Ba$_4$Mg(CN$_2$)$_4$F$_2$ (space group P2$_1$/c), at a temperature of 300 K by r2SCAN meta-GGA => phonon thermal conductivity along the a axis 1.5 W/(m K), b-axis lattice thermal conductivity 1.6 W/(m K), lattice thermal conductivity along the c axis 1.7 W/(m K)
GaPO$_3$S (space group P1), at a temperature of 300 K by r2SCAN meta-GGA => lattice thermal conductivity (k$_L$) 9.5 W/(m K), lattice contribution to thermal conductivity in the isotopically pure limit 9.6 W/(m K), lattice thermal conductivity at a crystallite size of 100 nm 5.8 W/(m K), thermal diffusivity due to phonons 5.6 mm²/s, heat-capacity-weighted anharmonic phonon linewidth as a percentage of frequency 1.4
Li2Sn(OH)6·2H2O (space group P21/c), at 300 K by r2SCAN+rVV10 => b-axis lattice thermal conductivity 4.0 W/(m K)
SrTi$_4$(AsO$_4$)$_6$ (space group R$\bar{3}$), at a temperature of 300 K by r2SCAN meta-GGA => phonon thermal conductivity along the a axis 1.4 W/(m K), b-axis lattice thermal conductivity 1.4 W/(m K), lattice thermal conductivity along the c axis 1.5 W/(m K)
Sn(NH$_2$)$_2$F$_2$ (space group C2/m), at a temperature of 300 K by r2SCAN+rVV10 => b-axis lattice thermal conductivity 15 W/(m K)
CaB$_2$S$_4$ (space group Pbcn), at a temperature of 300 K by r2SCAN meta-GGA => phonon thermal conductivity along the a axis 0.93 W/(m K), b-axis lattice thermal conductivity 3.2 W/(m K), lattice thermal conductivity along the c axis 0.83 W/(m K)
Ba$_2$Sc$_2$(B$_2$O$_5$)(BO$_3$)$_2$ (space group C2/c), at a temperature of 300 K by r2SCAN meta-GGA => phonon thermal conductivity along the a axis 1.9 W/(m K), b-axis lattice thermal conductivity 1.6 W/(m K), lattice thermal conductivity along the c axis 1.7 W/(m K)
Mo$_2$Si$_4$O$_7$(PO$_4$)$_4$ (space group P$\bar{1}$), at a temperature of 300 K by r2SCAN+U => lattice thermal conductivity (k$_L$) 2.3 W/(m K), lattice contribution to thermal conductivity in the isotopically pure limit 2.3 W/(m K), lattice thermal conductivity at a crystallite size of 100 nm 2.2 W/(m K), thermal diffusivity due to phonons 1.2 mm²/s, heat-capacity-weighted anharmonic phonon linewidth as a percentage of frequency 2.9
CdSO4 (space group No. 63), for T = 300 K by r2SCAN meta-GGA => lattice thermal conductivity (k$_L$) 2.6 W/(m K), lattice contribution to thermal conductivity in the isotopically pure limit 2.7 W/(m K), lattice thermal conductivity at a crystallite size of 100 nm 2.2 W/(m K), thermal diffusivity due to phonons 1.2 mm²/s, heat-capacity-weighted anharmonic phonon linewidth as a percentage of frequency 3.8
Cd$_2$Ru(CN)$_6$ (space group P$\bar{3}$1m), at a temperature of 300 K by r2SCAN meta-GGA => lattice thermal conductivity (k$_L$) 2.6 W/(m K), lattice contribution to thermal conductivity in the isotopically pure limit 2.7 W/(m K), lattice thermal conductivity at a crystallite size of 100 nm 1.9 W/(m K), thermal diffusivity due to phonons 1.4 mm²/s, heat-capacity-weighted anharmonic phonon linewidth as a percentage of frequency 3.5
LaCu$_7$O$_{12}$ (space group Im$\bar{3}$), at a temperature of 600 K by r2SCAN meta-GGA => lattice thermal conductivity (k$_L$) 8.3 W/(m K), lattice thermal conductivity at a crystallite size of 100 nm 5.4 W/(m K), thermal diffusivity due to phonons 2.1 mm²/s
Ba$_2$(C$_3$O$_3$N$_3$)(OCN) (space group P$\bar{1}$), at a temperature of 300 K by r2SCAN meta-GGA => lattice thermal conductivity (k$_L$) 1.1 W/(m K), lattice contribution to thermal conductivity in the isotopically pure limit 1.1 W/(m K), heat-capacity-weighted anharmonic phonon linewidth as a percentage of frequency 3.5
Fe2(C2O4)(HPO4)2·2H2O (space group P-1), at 300 K by r2SCAN+U+rVV10 => lattice thermal conductivity (k$_L$) 3.2 W/(m K), lattice contribution to thermal conductivity in the isotopically pure limit 3.2 W/(m K), lattice thermal conductivity at a crystallite size of 100 nm 2.4 W/(m K), thermal diffusivity due to phonons 1.4 mm²/s, heat-capacity-weighted anharmonic phonon linewidth as a percentage of frequency 3.2
CoP2O6 (space group C2/c), at 300 K by r2SCAN+U => phonon thermal conductivity along the a axis 1.9 W/(m K), b-axis lattice thermal conductivity 2.5 W/(m K), lattice thermal conductivity along the c axis 2.2 W/(m K)
NaPO$_3$ (space group P$\bar{1}$), at a temperature of 300 K by r2SCAN meta-GGA => lattice thermal conductivity (k$_L$) 2.0 W/(m K), lattice contribution to thermal conductivity in the isotopically pure limit 2.0 W/(m K), lattice thermal conductivity at a crystallite size of 100 nm 1.8 W/(m K), thermal diffusivity due to phonons 0.91 mm²/s, heat-capacity-weighted anharmonic phonon linewidth as a percentage of frequency 3.2
LiHSeO$_3$ (space group P2$_1$2$_1$2$_1$), at a temperature of 300 K by r2SCAN meta-GGA => phonon thermal conductivity along the a axis 1.6 W/(m K), b-axis lattice thermal conductivity 2.2 W/(m K), lattice thermal conductivity along the c axis 1.5 W/(m K)